{"compound": "indium aluminum arsenide InAl3As4", "space_group": "P-43m, #215", "system": "iridium substitutional on indium (Ir_In), chemically ordered alloy", "method": "DD-RSH-CAM", "dNN(Ir–As) at q = +2 [Å]": 2.37, "Ir displacement from the ideal lattice site, charge state +2 [Å]": 0.02, "dNN(Ir–As) at q = +1 [Å]": 2.38, "Ir displacement from the ideal lattice site, charge state +1 [Å]": 0.07, "dNN(Ir–As) at q = 0 [Å]": 2.41, "Ir displacement from the ideal lattice site, charge state 0 [Å]": 0.01}